{"compound": "Lu2CN2O2", "space_group": "P-3m1", "method": "HSE06", "calculated band gap [eV]": 5.2}